With hybrid DFT (HSE06), we obtain for orthorhombic Sr3SiO [Imma] (biaxially strained by -0.5% in the (100) plane) a distance from silicon to the furthest atom in its first coordination sphere of 3.955 Å and an out-of-plane strain normal to (100) of 0.231 %.

Calculations on triclinic ordered Si0.375Ge0.625O2 [P1] with DFT (r2SCAN) yield a distance from silicon to the furthest atom in its first coordination sphere of 1.635 Å.